Computed values

Pd3MnTi4 (P4/mmm) by LDA => density of states within about 0.2 eV of the Fermi level 0.990 states/eV per atom
Ti2PdNi3Al2 (P3m1) by PET-OMat-S (machine-learned potential) => energy of formation -0.59 eV/atom
Ti6C (P-31m) by SOGGA => density of states within about 0.2 eV of the Fermi level 0.943 states/eV per atom
KH2PO3Te (Cm) by MACE-MPA-0 (machine-learned potential) => volume 18.4 Å³/atom
ReCoAs2 (P63/mmc) by GGA-PBEsol => energy of formation -0.04 eV/atom
C4H16B5NO11 (P1), -1.5% equibiaxial strain in (001) by HSE12 => calculated smallest direct gap 7.751 eV
Ge4Si5C3 (P3m1), +0.8% biaxial strain in the (0001) plane by r²SCAN => volume 16.1 Å³/atom
In2ZrSc3C2 (P-3m1) by PET-OMAD-S (machine-learned potential) => elastic constant C44 44.03 GPa, Poisson's ratio (Hill average) 0.238, longitudinal speed of sound in a polycrystal 5.338 km/s, transverse speed of sound in a polycrystal 3.130 km/s, elastic Debye temperature 394.1 K